DFT results

At the the study of adsorption in HSE06 (starting from r2SCAN's structures) level, a (010)-oriented surface of In2Ni3Sb (space group #71) shows a H adsorption energy (HSE06) of -0.77 eV, a S adsorption energy (HSE06) of -1.09 eV and a hydrogen adsorption energy minus sulfur adsorption energy with the HSE06 hybrid functional of 0.32 eV. At the PBEsol level, Be15Ge15In2N32 (space group #1) shows a ΔH_f of -0.6 eV atom⁻¹.